Computed values

DD-PBE0 on HSE06 geometries predicts that a defect pair of magnesium substituting for indium and hafnium substituting for indium (MgIn–HfIn) in bixbyite diindium trioxide (space group Ia-3, #206) (charge +1, spin 1/2, on the In site with 6 O at a mean 2.18 Å and the In site with 6 O at a mean 2.19 Å, about C1 symmetry, nucleus: In with 6 O at 2.13 to 2.19 Å, 2.19 Å from the atom with the most spin) (remark: the isotropic part lacks core polarization) has an A_iso(¹¹⁵In) of -159 MHz and a ¹¹⁵In dipolar hyperfine coupling T (A∥ = A_iso + 2T) of -4.02 MHz.